Compound & Space group & Case & Functional & Remark & Result \\
\hline
titanium monoaluminide & P4/mmm & vacancies created by randomly removing Ti atoms, 5.9 per 100 lattice sites, or 12% of the Ti sites & DFT-PBEsol & a cell changed shape, which a film might not allow & density 3.70 g cm⁻³; volumetric strain with respect to the ideal crystal with an equal number of sites (error bar of at least 0.5 percentage points) -1.6 % \\
polar orthorhombic (Pca21) HfO$_{2}$ with Ti on 6.25% of the cation sites & - & (001) film at 0% biaxial strain, one quasi-random Hf30Ti2O64 cell & r2SCAN+rVV10 & - & density 10.235 g cm⁻³; effective polar phonon frequency 301 cm^-1 \\
charge-compensated Ca-doped tetragonal ZrO$_{2}$ (P42/nmc) with Ca on 3.12% of cation sites and vacancies on 1.56% of O sites & - & clamped to the polar phase's (001) plane at 0% biaxial strain, in its own lowest orientation, one quasi-random Zr31CaO63 cell & r2SCAN+rVV10 & - & density 5.924 g cm⁻³; effective polar phonon frequency 202 cm^-1 \\
solid Al(iPr-guan)2(NMe2) & - & molecular crystal, space group C2/c, 2 formula units per primitive cell & rev-vdW-DF2 & - & density 1.105 g cm⁻³; unit-cell length along the unique axis 8.536 Å \\
ferroelectric Pca21-phase ZrO$_{2}$ with uncompensated V_O (3.12% of O sites) & - & (111) film at 0% biaxial strain, Zr32O62 cell & r2SCAN+rVV10 & - & density 6.014 g cm⁻³; effective polar phonon frequency 313 cm^-1 \\
W$_{36}$Si$_{14}$N$_{50}$ in the amorphous state & - & without spin & RPBE on rescaled r2SCAN cells & not checked against measurements; a learned potential made the glass & density 10.31 g cm⁻³ \\
wurtzite Al0.75Sc0.25N with Ca on 18.8% of the cation sites and compensating vacancies on 6.25% of the N sites & - & stress-free, one quasi-random Al27Sc12Ca9N45 cell & r2SCAN+rVV10 & - & density 3.243 g cm⁻³; effective polar optical phonon frequency in the plane normal to c 499 cm^-1; effective polar phonon frequency (∥ c) 377 cm^-1 \\
GaN (wurtzite), Zn content 8.33% and Hf content 8.33% of cation sites & - & (0001) film at -2% biaxial strain, one quasi-random Ga40Zn4Hf4N48 cell & r2SCAN+rVV10 & - & density 6.770 g cm⁻³; effective polar optical phonon frequency in the plane normal to c 562 cm^-1; effective polar phonon frequency (∥ c) 511 cm^-1 \\
tetragonal (P42/nmc) HfO2 with Nd on 6.25% of the cation sites and compensating vacancies on 1.56% of the O sites & - & clamped to the polar phase's (001) plane at -2% biaxial strain, in its own lowest orientation, one quasi-random Hf30Nd2O63 cell & r2SCAN+rVV10 & the tetragonal cell is distorted, and is tetragonal only on average & density 10.521 g cm⁻³; effective polar phonon frequency 238 cm^-1 \\
polar orthorhombic (Pca21) HfO$_{2}$ with Ce on 6.25% of the cation sites & - & stress-free, one quasi-random Hf30Ce2O64 cell & r2SCAN+rVV10 & - & density 10.282 g cm⁻³; effective polar phonon frequency 303 cm^-1 \\
wurtzite ZnO with Sr on 16.7% of the cation sites & - & stress-free, one quasi-random Zn40Sr8O48 cell & r2SCAN+rVV10 & - & density 5.516 g cm⁻³; effective polar optical phonon frequency in the plane normal to c 368 cm^-1; effective polar phonon frequency (∥ c) 338 cm^-1 \\
Pca2₁ Hf$_{0.5}$Zr$_{0.5}$O$_{2}$ with 3.12% Ca on cation sites, compensated by vacancies on 1.56% of O sites & - & (001) film at -2% biaxial strain, one quasi-random Zr16Hf15CaO63 cell & r2SCAN+rVV10 & - & density 8.206 g cm⁻³; effective polar phonon frequency 321 cm^-1 \\
t-phase (P42/nmc) Hf$_{0.5}$Zr$_{0.5}$O$_{2}$ with La dopants on 6.25% of cation sites and both compensating (1.56%) and uncompensated (3.12%) vacancies on the O sublattice & - & stress-free, one quasi-random Hf15Zr15La2O61 cell & r2SCAN+rVV10 & the tetragonal cell is distorted, and is tetragonal only on average & density 8.116 g cm⁻³; effective polar phonon frequency 241 cm^-1 \\
P21/c monoclinic phase of ZrO$_{2}$ with Sr dopants at 3.12% of cation sites and charge-neutralizing O vacancies at 1.56% of sites & - & clamped to the polar phase's (001) plane at +1% biaxial strain, in its own lowest orientation, one quasi-random Zr31SrO63 cell & r2SCAN+rVV10 & - & density 5.749 g cm⁻³; effective polar phonon frequency 333 cm^-1 \\
tetragonal (P42/nmc) ZrO2 with Y on 6.25% of the cation sites, Ce on 3.12% of the cation sites and compensating vacancies on 1.56% of the O sites & - & stress-free, one quasi-random Zr29Y2CeO63 cell & r2SCAN+rVV10 & - & density 6.078 g cm⁻³; effective polar phonon frequency 231 cm^-1 \\
solid Al(C14H22N5)(Me)2 (C14H22N5 has SMILES Cc1cc(C)n(CC[N-]CCn2nc(C)cc2C)n1) & - & molecular crystal, space group P21/c, 4 formula units per primitive cell & rev-vdW-DF2 & - & density 1.198 g cm⁻³; unit-cell length along the unique axis 9.466 Å \\